Computed values

BiPdBaSb in No. 63 | DFT (PBEsol) | heat of formation -0.8 eV per atom
RbH in No. 194 | DFT (r2SCAN) | heat of formation -0.2 eV per atom [observed: RbH (rock-salt, Fm-3m): formation enthalpy = -0.26 eV/atom (298 K)]
NiK₂B₂S₅ in No. 13 | DFT (r2SCAN) | heat of formation -0.8 eV per atom
MgCs₄Br₆ in No. 140 | DFT (r2SCAN) | heat of formation -1.9 eV per atom
AgLa₃SiSe₇ in No. 173 | r2SCAN+rVV10 | heat of formation -1.7 eV per atom
TiCu₃NaSe₄ in No. 215 | r2SCAN+rVV10 | heat of formation -0.8 eV per atom
GeAs₂Te₄ in No. 166 | optB86b-vdW | heat of formation 0.0 eV per atom
KSCN in Pbcm | DFT (r2SCAN) | heat of formation -0.5 eV per atom [observed: formation enthalpy = -47.4 kcal/mol]